Simulation summary

Crystal & Symmetry & Case & Theory & Remark & Result \\
\hline
Cr3 Cu2 Ge1 S8 & R$\bar{3}$m, No. 166 & 600 K & r²SCAN & metallic, and in good metals electrons carry most of the heat; the lattice part leaves out scattering by electrons, so may be too high & κ$_L$ 5.9 W/(m K); isotopically pure lattice thermal conductivity 6.0 W/(m K); lattice thermal conductivity of a polycrystal with 100 nm grains 3.2 W/(m K); phonon thermal diffusivity 2.5 mm²/s; C$_V$ 2.33 MJ/(m³ K); C$_v$-weighted anharmonic phonon linewidth as % of frequency 2.8 \\
monazite-type CaSO$_4$ & - & - & r²SCAN & - & O a-axis RMS displacement at 298 K 0.104 Å; u$_{rms}$(O) along b at 298 K 0.107 Å; 298 K rms displacement ⟨u_c²⟩^(1/2) of oxygen atoms 0.104 Å \\
YBiO3 & C2/c & - & r²SCAN & - & electron polaron coupling constant α 2.74; polaron binding energy E$_{pol}$ (electron) 130 meV; electron polaron mass 1.2 m_e; averaged LO-phonon energy E$_{LO}$ 45 meV \\
Mo1 O3 & P6$_3$, No. 173 & - & r²SCAN & - & highest electromechanical coupling k² in the thickness-shear mode 52.5 %; thin-film piezo coefficient e31f (max.) 2.98 C/m²; maximum harvesting FOM (e$_{31}$,f)²/(ε_0ε_r) 39.4 GPa \\
Ca2 Cr1 Mn1 O6 & P$\bar{1}$, No. 2 & - & r²SCAN+U and HSE06 & - & optical dielectric constant 6.83; vibrational part of the static dielectric constant 40.0; n 2.61; refractive index anisotropy (Δn) 0.074; reflectivity below the band gap 0.199; clamped-ion polarisability 16.4 Å³ per formula unit \\
Ag1 In1 Mg2 Te4 & I$\bar{4}$2m, No. 121 & - & r²SCAN+rVV10 & - & average phonon frequency of the Ag atoms 76 cm-1; average phonon frequency of the Mg atoms 228 cm-1; average phonon frequency of the In atoms 117 cm-1; average phonon frequency of the Te atoms 101 cm-1 \\
Be1 Sb2 Si1 & I$\bar{4}$2d, No. 122 & - & HSE06 + spin-orbit coupling & - & equilibrium electron-hole pair density of the undoped crystal at 600 K 2.3e+16 cm⁻³; equilibrium electron-hole pair density of the undoped crystal at 900 K 5.1e+17 cm⁻³ \\
BN & Fmm2 & - & r²SCAN & - & powder SHG coefficient 9.99 pm/V; largest second-harmonic generation d coefficient for all-parallel polarisations 14.6 pm/V; nonlinear optical Miller delta δ$_M$ 0.431 pm/V \\
Ba1 O3 Si1 & C2/c, No. 15 & 600 K & r²SCAN & - & wavenumber below which modes carry 50% of the heat in a polycrystal with 100 nm grains 49 cm-1; wavenumber below which modes carry 90% of the heat in a polycrystal with 100 nm grains 192 cm-1 \\
B2 O5 Pb2 & P1, No. 1 & - & r²SCAN & - & upper-bound estimate of the polarization reversal barrier E$_b$ 199 meV/atom; polar double-well depth (upper bound) 101 meV/atom; upper limit of the intrinsic coercive field 129 MV/cm; energy of the nonpolar reference structure relative to the polar phase 101 meV/atom \\
Ag3Ga2AlSe6 & I-4 & - & r²SCAN & - & frequency of the strongest IR mode 351 cm-1; intensity of the strongest IR band 630 km/mol; total infrared absorption intensity 2372 km/mol; highest longitudinal-optic (LO) polar mode frequency 363 cm-1 \\
As2 Ca2 Mg2 O1 & I4/mmm, No. 139 & 300 K & r²SCAN & - & median free path of the heat carriers 27 nm; median group velocity v$_g$ of the heat carriers 3.2 km/s; median τ of heat-carrying phonons 7.7 ps \\